With r²SCAN, we obtain for HgMo6S8 in No. 148 a relative width of the superconducting gap distribution on the Fermi surface (r2SCAN functional) of 25 %, a coherence length ξ of the defect-free superconductor calculated with the r2SCAN functional of 4 nm, a r2SCAN London penetration depth λL in the clean limit of 196 nm, a r2SCAN-calculated λ × mean-squared phonon energy of 483 meV² and an Allen-Dynes logarithmic average frequency ωln calculated with the r2SCAN functional of 10.4 meV.
With r²SCAN, we obtain for PbZr2O2 in I4/mmm a relative width of the superconducting gap distribution on the Fermi surface (r2SCAN functional) of 61 %, a coherence length ξ of the defect-free superconductor calculated with the r2SCAN functional of 131 nm, a r2SCAN London penetration depth λL in the clean limit of 63 nm, a r2SCAN-calculated λ × mean-squared phonon energy of 339 meV², an Allen-Dynes logarithmic average frequency ωln calculated with the r2SCAN functional of 11.7 meV and a depairing critical current density in the clean limit of 19 MA/cm².